{"formula": "Co3Ga", "sg": "Fm-3m, #225", "xc": "PBEsol+SOC", "density of states within about 0.2 eV of the Fermi level [states/eV per atom]": 1.263, "largest spin moment on one atom [μB]": 1.684, "largest orbital moment on one atom, in size [μB]": 0.099}
{"formula": "CdAg3", "sg": "P63/mmc", "case": "+1.5% biaxial strain in the (0001) plane", "xc": "TPSS", "density of states within about 0.2 eV of the Fermi level [states/eV per atom]": 0.265}
{"formula": "Fe2CoNi5", "sg": "Pmmm", "xc": "r2SCAN", "density of states within about 0.2 eV of the Fermi level [states/eV per atom]": 0.427, "spin polarisation near the Fermi level [%]": -34.07, "largest spin moment on one atom [μB]": 3.059}
{"formula": "PdCo2PtGe2", "sg": "P3m1, #156", "xc": "HSE06", "density of states within about 0.2 eV of the Fermi level [states/eV per atom]": 0.469}